DFT results

Task: estimate the ωB97X-D3(BJ) result for the reactant complex of the gas-phase oxidative addition RhCp + SiHCl3 → RhH(SiCl3)Cp (triplet state).
Answer: ΔS with respect to the free reactants at 298 K and 1 bar -144.5 J/(mol K), rhodium–chlorine interatomic distance (shorter additional reactant–reactant bond) 2.57 Å, bond order (Mayer) of the shorter extra rhodium–chlorine bond joining the two reactants 0.33, Rh–Cl bond length for the longer additional bond between the two reactants 2.58 Å, Rh–Cl Mayer bond order (longer extra bond linking the reactants) 0.33 and Σq_Hirshfeld (atoms of reactant 1) 0.08 e

Q: What does ωB97X-D3(BJ) give for an intermediate in the gas-phase ligand-exchange reaction IrF$_{6}$ + In(CH$_{3}$)$_{3}$ → Ir(CH$_{3}$)F$_{5}$ + In(CH$_{3}$)$_{2}$F (quartet, whose only reacting bonds are the old Ir-F and the new In-F)?
A: The ΔS with respect to the free reactants at 298 K and 1 bar is -104.8 J/(mol K), the d(F–In) of the additional bond between the reactants is 2.27 Å, the F-In MBO (additional reactant–reactant bond) is 0.26, the Σq_Hirshfeld (atoms of reactant 1) is -0.42 e and the net spin population on the first reactant fragment is 2.00.

Task: estimate the ωB97X-D3(BJ) result for the reactant complex of the gas-phase ligand exchange Zr(N(CH3)2)4 + Zn(C2H5)2 → Zr(N(CH3)2)3(C2H5) + Zn(N(CH3)2)(C2H5) (multiplicity: singlet).
Answer: ΔS with respect to the free reactants at 298 K and 1 bar -199.8 J/(mol K) and Σq_Hirshfeld (atoms of reactant 1) 0.13 e

Task: estimate the ωB97X-D3(BJ) result for the exit-channel complex of the gas-phase CrO$_{2}$Cl$_{2}$ + SiCl$_{3}$ → CrO$_{2}$Cl + SiCl$_{4}$ abstraction (doublet state).
Answer: ΔS with respect to the free reactants at 298 K and 1 bar -155.2 J/(mol K), Σq_Hirshfeld (atoms of reactant 1) -0.28 e and net spin population on the first reactant fragment 0.99

Q: What does ωB97X-D3(BJ) give for an intermediate of the gas-phase silylation Pt(acac)2 + SiHCl3 → Pt(SiCl3)(acac) + Hacac (singlet, whose only reacting bonds are the old Pt-O and the new Pt-Si; Hacac: acetylacetone (enol), acac: acetylacetonate)?
A: The ΔS with respect to the free reactants at 298 K and 1 bar is -163.2 J/(mol K), the d(Pt–H) of the additional bond between the reactants is 1.54 Å, the Pt-H MBO (additional reactant–reactant bond) is 0.87 and the Σq_Hirshfeld (atoms of reactant 1) is 0.17 e.

Q: What does ωB97X-D3(BJ) give for the reactant complex of the gas-phase protolysis Ru(acac)2(CO)2 + HCl → Ru(acac)Cl(CO)2 + Hacac (singlet; Hacac: acetylacetone (enol), acac: acetylacetonate)?
A: The ΔS with respect to the free reactants at 298 K and 1 bar is -130.1 J/(mol K) and the Σq_Hirshfeld (atoms of reactant 1) is 0.08 e.

Q: What does ωB97X-D3(BJ) give for the reactant complex of the gas-phase abstraction WOF4 + SiH3 → WOF3 + SiH3F (doublet)?
A: The ΔS with respect to the free reactants at 298 K and 1 bar is -127.6 J/(mol K), the d(W–Si) of the additional bond between the reactants is 3.13 Å, the W-Si MBO (additional reactant–reactant bond) is 0.21, the Σq_Hirshfeld (atoms of reactant 1) is -0.14 e and the net spin population on the first reactant fragment is 0.27.

Task: estimate the ωB97X-D3(BJ) result for the entrance-channel complex of the gas-phase Ti(CH$_{3}$O)$_{3}$Br + CH$_{3}$OH → Ti(CH$_{3}$O)$_{4}$ + HBr protolysis (multiplicity: singlet).
Answer: ΔS with respect to the free reactants at 298 K and 1 bar -165.5 J/(mol K) and Σq_Hirshfeld (atoms of reactant 1) -0.20 e

Q: What does ωB97X-D3(BJ) give for the reactant complex of the gas-phase oxidative addition CoH(PF3)3 + SiH2Cl2 → CoH2(SiHCl2)(PF3)3 (singlet)?
A: The ΔS with respect to the free reactants at 298 K and 1 bar is -179.3 J/(mol K), the d(Co–Cl) of the additional bond between the reactants is 2.38 Å, the Co-Cl MBO (additional reactant–reactant bond) is 0.36 and the Σq_Hirshfeld (atoms of reactant 1) is -0.21 e.

Q: What does ωB97X-D3(BJ) give for the reactant complex of the gas-phase abstraction Rh(Me-amd)(CO)2 + NH2 → Rh(CH3NC(CH3)NCH2)(CO)2 + NH3 (doublet; Me-amd: N,N'-dimethylacetamidinate)?
A: The ΔS with respect to the free reactants at 298 K and 1 bar is -154.8 J/(mol K), the d(Rh–N) of the additional bond between the reactants is 1.94 Å, the Rh-N MBO (additional reactant–reactant bond) is 0.90, the Σq_Hirshfeld (atoms of reactant 1) is 0.09 e and the net spin population on the first reactant fragment is 0.64.

Task: estimate the ωB97X-D3(BJ) result for the product complex of the gas-phase ligand exchange Sc(N(CH3)2)3 + Zn(C2H5)2 → Sc(N(CH3)2)2(C2H5) + Zn(N(CH3)2)(C2H5) (multiplicity: singlet).
Answer: ΔS with respect to the free reactants at 298 K and 1 bar -189.8 J/(mol K), d(Sc–C) of the additional bond between the reactants 2.73 Å, Sc-C MBO (additional reactant–reactant bond) 0.17, d(N–Zn) of the additional bond between the reactants 2.05 Å, N-Zn MBO (additional reactant–reactant bond) 0.44 and Σq_Hirshfeld (atoms of reactant 1) 0.01 e

Task: estimate the ωB97X-D3(BJ) result for the reactant complex of the gas-phase addition MoO2Cl2 + HCOOH → MoO(HCOO)(OH)Cl2 (singlet).
Answer: ΔS with respect to the free reactants at 298 K and 1 bar -164.5 J/(mol K) and Σq_Hirshfeld (atoms of reactant 1) -0.09 e

Q: What does ωB97X-D3(BJ) give for the entrance-channel complex of the gas-phase Ta(CH$_{3}$)Cl$_{2}$F$_{2}$ + HF → TaCl$_{2}$F$_{3}$ + CH$_{4}$ protolysis (multiplicity: singlet)?
A: The ΔS with respect to the free reactants at 298 K and 1 bar is -141.6 J/(mol K) and the Σq_Hirshfeld (atoms of reactant 1) is -0.11 e.

Task: estimate the ωB97X-D3(BJ) result for the product-side complex of the vapor-phase ligand exchange RhCl3 + Al(N(CH3)2)3 → Rh(N(CH3)2)Cl2 + Al(N(CH3)2)2Cl (spin singlet) (remark: a ground state's spin is unsure).
Answer: ΔS with respect to the free reactants at 298 K and 1 bar -197.0 J/(mol K)

Q: What does ωB97X-D3(BJ) give for the reactant complex (RC) for the ligand-exchange reaction Ti(C$_{2}$H$_{5}$)F$_{3}$ + Zn(C$_{2}$H$_{5}$)$_{2}$ → Ti(C$_{2}$H$_{5}$)$_{2}$F$_{2}$ + Zn(C$_{2}$H$_{5}$)F in the gas phase (multiplicity: singlet)?
A: The ΔS with respect to the free reactants at 298 K and 1 bar is -175.7 J/(mol K) and the Σq_Hirshfeld (atoms of reactant 1) is -0.05 e.

Q: What does ωB97X-D3(BJ) give for the reactant complex (RC) for the ligand-exchange reaction Pt(CH$_{3}$)Cl(CO)$_{2}$ + Al(CH$_{3}$)$_{3}$ → Pt(CH$_{3}$)$_{2}$(CO)$_{2}$ + Al(CH$_{3}$)$_{2}$Cl in the gas phase (multiplicity: singlet)?
A: The ΔS with respect to the free reactants at 298 K and 1 bar is -171.1 J/(mol K) and the Σq_Hirshfeld (atoms of reactant 1) is 0.33 e.